Simulation summary

DFT (PBE) run on Cu₂SO₄, isolated sheet (remark: doubtful) finished: lattice constant a = 4.720 Å
GW (G0W0@PBEsol) run on cubic ZnS, under an applied pressure of 3 GPa finished: calculated band gap = 3.27 eV; vs experimental value: ZnS (sphalerite, F-43m) at ambient pressure: band gap = 3.54 eV (298 K)
DFT (PBEsol) run on FeMnB2 (I-4m2) finished: energy of formation = -0.50 eV/atom
DFT (PBEsol) run on Hf3ZrO8 (Amm2), +2% uniaxial strain along [001] finished: volume = 11.0 Å³/atom
MACE-MPA-0 (machine-learned potential) run on Sn₃Ge₃Si₄ (Imm2) finished: elastic Debye temperature = 255.0 K
DFT (PBEsol) run on HfZrCN (P3m1) (remark: without LO-TO splitting) finished: top optical phonon = 702 cm-1
DFT-LDA run on Ta₄WMo₃N₈ (C2/m) finished: density of states within about 0.4 eV of the Fermi level = 0.396 states/eV per atom
GFN1-xTB (tight binding) run on SnSi5 (I-4m2) finished: lowest optical phonon at the zone centre (negative if imaginary) = 67.62 cm⁻¹
DFT (PBEsol) run on HgZn₅STe₅ (P3m1) finished: volume = 27.4 Å³/atom
PBE+D3(BJ) run on InGaPSb (R3m), uniaxial strain ε = -1.6% along [0001] finished: volume = 27.3 Å³/atom
r2SCAN meta-GGA run on galena (PbS) finished: hole mass (harmonic mean over directions) = 0.142 m_e; vs experimental value: hole mass = 0.1 m_e
DFT (PBEsol) run on ZrTi3Si4 (Pmm2) finished: density of states within about 0.2 eV of the Fermi level = 0.496 states/eV per atom
r2SCAN meta-GGA run on Cd2GeSiO6 (R3), +0.8% uniaxial strain along [0001] finished: static permittivity = 12.4
PET-OMat-S (machine-learned potential) run on Nb₂Ru₃Ag (R-3m) finished: energy of formation = 0.23 eV/atom
DFT (PBEsol) run on Al2ScN3 (P3m1), +4.5% uniaxial strain along [1-100] finished: volume = 11.8 Å³/atom
PBE+U run on Ca₇CoPb₂O₁₂ (C2) finished: largest spin moment on one atom = 2.650 μB